Simulation summary

r2SCAN+rVV10 predicts that an unsupported 8-cation-layer (101) slab cleaved from ferroelectric o-Hf$_{0.5}$Zr$_{0.5}$O$_2$ (Pca21) (3 H$_2$O adsorbed per side and 1 H⁺ moved to the negative side from the positive side for every 37 Å², alternately stacked Hf and Zr planes, polar direction parallel to c) (remark: not checked against measurements; some molecules are loosely bound and turn easily; sensitive to the arrangement of H) has an E$_{vac}$(P+ face) − E$_{vac}$(P− face) of -0.42 eV and an ionization energy shift with respect to the bare film (referenced to the bulk band edge, average of both faces) of -0.93 eV. PBEsol on r2SCAN+rVV10 geometries predicts that an unsupported 5-cation-layer (111) slab cleaved from ferroelectric o-HfO$_2$ (Pca21) (polar axis along c, 2 H$_2$O adsorbed on each surface and 1 H⁺ transferred from the positive to the negative surface per 45 Å² cell) (remark: not checked against measurements; sensitive to the arrangement of H) has an E$_{vac}$(P+ face) − E$_{vac}$(P− face) of -0.32 eV. r2SCAN+rVV10 predicts that an unsupported 5-cation-layer (111) slab cleaved from ferroelectric o-ZrO$_2$ (Pca21) (P ∥ c, 5 H$_2$O(ads) per face, 46 Å² cell) (remark: not checked against measurements; some molecules are loosely bound and turn easily; sensitive to the arrangement of H) has an E$_{vac}$(P+ face) − E$_{vac}$(P− face) of -2.07 eV and an ionization energy shift with respect to the bare film (referenced to the bulk band edge, average of both faces) of -0.98 eV.